First-principles data

amorphous InGaZnO4 generated with a cooling rate of 3 K/ps, O atom (bonded to 2 In and 1 Ga; 2.60 Å from the defect) at an O vacancy holding two H (charge 0; as two H on metals; the missing O was bonded to 3 In and 1 Zn; nearest metals Zn at 1.9 Å, In at 2.2 Å, In at 2.2 Å, In at 2.3 Å and Ga at 3.1 Å) by HSE06 on r2SCAN geometries (remark: such values missed their lab check; a learned potential made the glass) => quadrupole coupling C_Q of ¹⁷O 5.19 MHz